Formula & Space group & System & Functional & Remark & Result \\
\hline
monoclinic ZrO2, space group P21/c, with In on 3.12% and Ta on 3.12% of cation sites & - & stress-free, one quasi-random Zr30InTaO64 cell & PBEsol & not checked against measurements & shortest edge of the pseudocubic cell 5.124 Å; middle edge of the pseudocubic cell 5.207 Å; longest edge of the pseudocubic cell 5.294 Å \\
the aqueous conversion of [Fe(CN)(H2O)5]²⁺ (octahedral, sextet, ligand bound by 1 C) to [Fe(HCN)(OH)(H2O)4]²⁺ (octahedral, sextet, ligand bound by 1 N, protonated at C) & - & balanced by liquid water; ligand, in any protonation state: cyanide & PBE0-D3(BJ)/SMD//B3LYP-D4 with no outer waters & not checked against measurements & standard Gibbs energy change at 25 °C -14.4 kJ/mol \\
OH-terminated α-Al2O3(0001) with a bridging-OH coverage of 15.3 per nm² & - & reaction O-H* + AlCl3 → O-AlCl2* + HCl (first ligand exchange), 1.37 nm² cell & transition-state theory on RPBE//r2SCAN+rVV10 & r2SCAN+rVV10 missed its lab check on barriers; the products lie above the transition state & log10 of the rate constant of crossing the barrier in s⁻¹ (from the adsorbed state, 100 °C) 0.8; log10 of the rate constant of crossing the barrier in s⁻¹ (from the adsorbed state, 200 °C) 3.4; log10 of the rate constant of crossing the barrier in s⁻¹ (from the adsorbed state, 300 °C) 5.1; log10 of the rate constant of crossing the barrier in s⁻¹ (from the adsorbed state, 400 °C) 6.3 \\
decomposition of surface-bound CH3OH to surface-bound CH3O and hydrogen adatom on W(110) & - & - & harmonic transition-state theory on r2SCAN+rVV10//rev-vdW-DF2 & the same calculation in rev-vdW-DF2 missed its lab check on barriers & log10 of the forward rate constant in s⁻¹ (200 °C) 10.9; log10 of the forward rate constant in s⁻¹ (300 °C) 11.2; log10 of the forward rate constant in s⁻¹ (400 °C) 11.4; log10 of the backward rate constant in s⁻¹ (300 °C, per site at unit coverages) -3.5; log10 of the reaction probability per collision from the gas (300 °C) 0.0 \\
O interstitial at the asymmetric 86° (8 -9 1 5)/(4 -3 -1 -15) grain boundary in hcp Ru & - & site ranked 2 of 143 from the most stable by a learned potential, 0.97 solute atoms per nm² & r2SCAN & - & shortest O-Ru distance 1.96 Å; Bader charge of the O solute -0.97 e; Voronoi volume of the O solute 10.8 Å³ \\
Si-O hydrolysis of Si(NH2)(OH)2-OSiH3 (SiON cluster model) by H2O(l) & - & 3 further explicit waters, in pure water, associative path & DLPNO-CCSD(T)/CBS//B3LYP-D4 plus ωB97M-V/SMD solvation & this method missed its lab check; probably overstates the barrier, as another protonated group would leave first & Gibbs energy barrier at 25 °C (largest rise from the reactants or any minimum reached first) 76.3 kJ/mol; log10 of the Eyring rate per bond in s⁻¹ (25 °C, in pure water) -0.6 \\
two-atom system of uncharged Kr and Ru in free space & - & lowest electronic state found, head-on collision, by centre-of-mass energy & scalar-relativistic MP2 & not checked against measurements & distance of closest approach (at 3 eV) 1.949 Å; distance of closest approach (at 10 eV) 1.671 Å; distance of closest approach (at 30 eV) 1.415 Å; distance of closest approach (at 100 eV) 1.139 Å; distance of closest approach (at 300 eV) 0.900 Å; distance of closest approach (at 1000 eV) 0.647 Å \\
c-indium oxide & - & N–F complex (N_O–F_O), charge +1, spin 1/2, about C1 symmetry, nucleus: F with 4 In at 2.28 to 2.37 Å, part of the defect, 2.72 Å from the atom with the most spin & PBEsol on HSE06 geometries & - & net spin on the atom (in its Voronoi cell) 0.015 electrons \\
coherent, periodic (001) multilayer of perovskite-phase SrTiO3 and BaZrO3 & - & 2 and 2 cation planes in turn, stress-free, space group Pc, pseudocubic axes a ≤ b, single domain at 0 K and fixed strain & LDA & the same calculation in r2SCAN+rVV10 missed its lab check; the cell is polar, so this may be a frozen ferroelectric's response; omits the quantum motion that keeps real SrTiO3 non-polar & lowest principal static permittivity 28.9; middle principal static permittivity 39.2; highest principal static permittivity 49.7 \\
reaction Mo(C6H6)(CO)3(g) → Mo(s) + C6H6(g) + 3 CO(g) & - & - & rev-vdW-DF2 & this method missed its lab check, putting depositions too far uphill & electronic reaction energy 2.33 eV; reaction free energy with each gas at 1 bar (200 °C) 0.07 eV; reaction free energy with each gas at 1 bar (300 °C) -0.36 eV; reaction free energy with each gas at 1 bar (400 °C) -0.79 eV \\
nitrogen vacancy (V_N) in the vicinity of the Si3N4/Si(001) interface & - & 2.1 Å into the amorphous Si3N4 from interface 1, at a site bonded to 3 Si, Fermi level at the VBM of Si, against N2 molecules & HISS & one site in one model; not checked against measurements & formation energy (charge +1) 3.48 eV; formation energy (charge 0) 4.21 eV; formation energy (charge -1) 5.91 eV \\
interstitial H near the interface of SiO2 on the polar faces of 4H-SiC & - & 1.6 Å into the amorphous SiO2 from interface 1, the Si face, (0001), of 4H-SiC against SiO2, bonded to 1 O at charge +1, bonded to 1 Si at charge -1, Fermi level at the VBM of 4H-SiC, against H2 molecules & HSE06 & one site in one model; its depth differs with its charge; not checked against measurements & formation energy (charge -1) 4.10 eV \\
methyl-functionalized amorphous SiO2 (model of SiOCH) with 2.8 Si-CH3/nm² and 1.4 OH/nm² & - & tricarbonyl(cycloheptatriene)molybdenum adsorbed, 1.45 nm² cell & optB88-vdW//r2SCAN+rVV10 & not checked against measurements; one patch of a glass that a learned potential made; the slab may have a lower form & molecular adsorption energy (negative if bound) -1.00 eV \\
Ta (tantalum) & Im-3m, cubic & freestanding 0.23 nm thick membrane with (110) surface orientation, made, 1 atomic layer & r2SCAN & not checked against measurements & excess energy over the bulk crystal (0 K) 3.049 eV/atom; excess energy per nominal surface area (0 K) 3.15 J/m² \\
amorphous oxide of In and Zn in the atomic ratio 1:5 & - & O atom (bonded to 1 In and 3 Zn; 3.44 Å from the defect) at an O vacancy (charge 0; the missing O was bonded to 1 In and 4 Zn; nearest metals Zn at 1.7 Å, Zn at 1.7 Å, In at 2.3 Å, Zn at 2.3 Å and Zn at 2.4 Å) & r2SCAN & such values missed their lab check; a learned potential made the glass; it may ionize in a larger cell & quadrupole coupling C_Q of ¹⁷O 1.50 MHz; field-gradient asymmetry η 0.60 \\
Σ99(557) symmetric tilt grain boundary with rotation axis [1-10] in fcc rhodium & - & - & PBEsol & not checked against measurements & work of separation 4.02 J/m² \\
amorphous oxide of In and Ga in the atomic ratio 1:1 & - & O atom (bonded to 3 Ga; to 2 In and 2 Ga without the defect; 1.57 Å from the defect) at an O vacancy (charge +2; the missing O was bonded to 1 In and 2 Ga; nearest metals In at 2.1 Å, Ga at 2.2 Å, Ga at 2.3 Å, Ga at 2.7 Å and Ga at 3.2 Å) & LAK on r2SCAN geometries & such values missed their lab check; a learned potential made the glass; includes a lasting rearrangement of the glass; the sign means little, as η is near 1 & quadrupole coupling C_Q of ¹⁷O -3.86 MHz \\
aqueous [MoO2(C2H3O2)(C2H4O2)(OH)(H2O)] & - & distorted octahedral, singlet, ligand bound by 2 carboxyl O, protonated at carboxyl O; ligand, in any protonation state: acetate & ωB97M-V/SMD//B3LYP-D4 with no outer waters & - & lowest Wiberg bond order from Mo to the ligand's carboxyl O 0.19; highest Wiberg bond order from Mo to the ligand's carboxyl O 0.51; lowest Wiberg bond order from Mo to oxo 1.79; highest Wiberg bond order from Mo to oxo 1.81; Wiberg bond order from Mo to hydroxide 0.67; Wiberg bond order from Mo to water 0.19 \\
4H-silicon carbide & - & O–B complex (O_C–B_C), 4H polytype, charge 0, spin 1/2, on the hexagonal site of C and the quasi-cubic site of C, about Cs symmetry, nucleus: B with 4 Si at 1.89 to 1.96 Å, part of the defect, 3.16 Å from the atom with the most spin & r2SCAN on HSE06 geometries & - & quadrupole coupling eQVzz/h of ¹¹B 0.47 MHz; net spin on the atom (in its Voronoi cell) 0.004 electrons \\
*CH3CH2CH2CH3 → *CH3CH2CH2CH2 + *H on CoSi2(111) (Si-terminated) & - & - & RPBE//rev-vdW-DF2 & the reactant is unbound in this method, so this means little & activation barrier from the adsorbed reactant 1.52 eV \\
the gas-phase dissociative ionization e⁻ + Nb(NtBu)Br3 → Nb(NtBu)Br2 + Br⁺ + 2 e⁻ & - & - & r2SCAN-D4//ωB97X-D3(BJ) & not checked against measurements & thermochemical threshold energy at 0 K 15.85 eV \\
the reaction CCHCHCHCO* → CCHCHCHC* + O* on Ni(111) & - & - & harmonic transition-state theory on RPBE//rev-vdW-DF2 & - & log10 of the forward rate constant in s⁻¹ (200 °C) 6.2; log10 of the forward rate constant in s⁻¹ (300 °C) 7.5; log10 of the forward rate constant in s⁻¹ (400 °C) 8.4; log10 of the backward rate constant in s⁻¹ (300 °C, per site at unit coverages) 0.1 \\
N vacancy close to the Si3N4/Al0.25Ga0.75N interface for the two polar orientations of Al0.25Ga0.75N & - & 5.3 Å into the amorphous Si3N4 from interface 2, the N face, (000-1), of Al0.25Ga0.75N against Si3N4, at a site bonded to 3 Si & r2SCAN & one site in one model; includes a wider rearrangement of the stack; a lower state of another sort isn't counted; the same calculation in HSE06 missed its lab check & effective correlation energy U (charge +1) 2.50 eV; effective correlation energy U (charge 0) -1.41 eV \\
HfSiO4 (hafnium silicate) & I4_1/amd, tetragonal & vacancy on the Si sublattice (V_Si), charge -2, spin 1, about C2 symmetry, nucleus: Hf with 8 O at 2.05 to 2.27 Å, 2.05 Å from the atom with the most spin, mean of 2 alike & r2SCAN on HSE06 geometries & this charge is never the stable one & net spin on the atom (in its Voronoi cell) -0.004 electrons \\